Calculations on a boron-for-indium substitution in indium gallium zinc oxide (ZnInGaO₄) (space group R3m, no. 160) (charge state +3, 1 unpaired e⁻, B relaxed off-site, ordered model, free-carrier scattering excluded, N_d = 1×10²⁰ cm⁻³) with r2SCAN + T-matrix and Boltzmann transport (remark: this method missed its lab check on dopants that give free carriers; the defect's scattering is probably a little low; leaves out scattering by the defect's spin or reorientation; the real, disordered material conducts heat much less well) yield a mean phonon-defect scattering rate (0.5 THz) of 0.28 ns⁻¹, a mean phonon-defect scattering rate (1 THz) of 4.4 ns⁻¹, a mean phonon-defect scattering rate (1.5 THz) of 21 ns⁻¹, a mean phonon-defect scattering rate (2 THz) of 84 ns⁻¹, a mean phonon-defect scattering rate (3 THz) of 110 ns⁻¹ and a mean phonon-defect scattering rate (4 THz) of 150 ns⁻¹. Calculations on Fe on Si's site in 3C-SiC (space group F-43m) (charge +2, 2 unpaired electrons, no free-carrier scattering, 1e20 defects/cm³) with PBEsol (partly with r2SCAN force constants) + T-matrix and Boltzmann transport (remark: the same calculation in r2SCAN missed its lab check on dopants that give free carriers; the defect's scattering is probably a little low; leaves out scattering by the defect's spin or reorientation; from a small supercell, whose images affect the defect strongly) yield a mean phonon-defect scattering rate (2 THz) of 0.23 ns⁻¹, a mean phonon-defect scattering rate (3 THz) of 1.3 ns⁻¹, a mean phonon-defect scattering rate (4 THz) of 5.0 ns⁻¹, a mean phonon-defect scattering rate (6 THz) of 100 ns⁻¹, a mean phonon-defect scattering rate (8 THz) of 120 ns⁻¹ and a mean phonon-defect scattering rate (12 THz) of 100 ns⁻¹.